Simulation summary

With PBE0, we obtain for the Li-vacancy pair (Li_Zn–V_Zn) in indium gallium zinc oxide (InGaZnO₄) (P2/m) (modeled as an ordered alloy) an association energy (Li_Zn[-] + V_Zn[-] → (Li_Zn-V_Zn)[2-], isolated defects minus complex) of -0.06 eV and an association energy (Li_Zn[-] + V_Zn[2-] → (Li_Zn-V_Zn)[3-], isolated defects minus complex) of -0.76 eV.
With DFT-r2SCAN, we obtain for the (10-11) surface of Ti6Al2N (P-3m1) (ending in half a plane of Ti over TiAl) a workfunction of 3.76 eV.